DFT results

Formula	Symmetry	Theory	net magnetization [Bohr magnetons per atom]
double perovskite Cs2BiInBr6	Fm-3m	r2SCAN+rVV10	0.00